| crystal | system | theory | remark | log10 of the net rate per site in s⁻¹ at 150 °C, ignoring competing reactions | log10 of the net rate per site in s⁻¹ at 250 °C, ignoring competing reactions | log10 of the net rate per site in s⁻¹ at 350 °C, ignoring competing reactions |
|---|---|---|---|---|---|---|
| amorphous HfO2 surface bearing 6.7 OH groups per nm² | reaction [C6H6N]* + Ru(tmm)(CO)3 → [C6H6N]Ru(tmm)(CO)2* + CO (Ru(tmm)(CO)3 = tricarbonyl(trimethylenemethane)ruthenium) at a full inhibitor layer of aniline (bound by aniline + OH* → C6H6N* + H2O; 4.2 per nm²), 1.19 nm² cell, gas at 10 Pa | transition-state theory on optB88-vdW//r2SCAN+rVV10 | not checked against measurements; from a constrained structure, not a true saddle; one patch of a glass that a learned potential made; the final products' energy is unknown; with estimated vibrations | -43.5 | -35.3 | -29.7 |